DFT results

Cleavage through a sheet of Pb on Ir sites in the (111) plane of Ir (Fm-3m) (3.91 Pb per nm² or 1 per 4 primitive cells of the plane, neutral cell, cut between atomic planes 2.22 Å apart) was studied in r2SCAN, where its cleavage stress σ at an opening of 0.25 Å (unrelaxed) equals 28.4 GPa, its cleavage stress σ at an opening of 0.45 Å (unrelaxed) equals 32.3 GPa, its cleavage stress σ at an opening of 0.65 Å (unrelaxed) equals 29.4 GPa, its cleavage stress σ at an opening of 0.9 Å (unrelaxed) equals 23.1 GPa, its cleavage stress σ at an opening of 1.4 Å (unrelaxed) equals 11.9 GPa and its cleavage stress σ at an opening of 2.2 Å (unrelaxed) equals 3.53 GPa.